With LAK, we obtain for Mg2ZnP2 (P3m1, trigonal) a ρ_calc of 3.16 g/cm³ and an energy relative to the most stable decomposition products of 41 meV/atom.
Calculations on CuCrTiO4 (P2/m, monoclinic) with r²SCAN+U yield a ρ_calc of 4.33 g/cm³ and an energy relative to the most stable decomposition products of 112 meV/atom.
With r2SCAN, we obtain for BaMg2Sn (P4/nmm, tetragonal) a ρ_calc of 4.13 g/cm³, an energy relative to the most stable decomposition products of 52 meV/atom, an atomisation energy per atom of 2.65 eV per atom and a density of states at the Fermi level of 0.33 per eV per atom.
Calculations on Li6Ta3Cl13 (Fm-3m, cubic) with r2SCAN yield a ρ_calc of 3.37 g/cm³, an energy relative to the most stable decomposition products of 82 meV/atom and an atomisation energy per atom of 4.02 eV per atom.